DFT results

According to HSE06 hybrid DFT, Ga$_{2}$BN$_{2}$As (Imm2, orthorhombic) has a highest zone-centre vibration of the computed cell of 828.0 cm⁻¹.
At the r2SCAN meta-GGA level, Ca$_{2}$SnTe$_{3}$ (Immm, orthorhombic) (ε_[010] = -1%, uniaxial) shows a lowest optical phonon at the zone centre (negative if imaginary) of 30.78 cm⁻¹, a mean electronic relative permittivity of 10.92 and a long-wavelength refractive index (mean over directions) of 3.304.
According to HSE06 hybrid DFT, baria (BaO) (F-43m, cubic) has a calculated smallest direct gap of 4.767 eV. As measured, BaO (NaCl type, Fm-3m) has a smallest direct gap of 3.98 eV (single crystal, 2 K, direct gap at X point).
According to TM, YScIn2N4 (P2/m) (+2.4% biaxial strain in the (001) plane, other dimensions held) has a calculated band gap of 1.46 eV.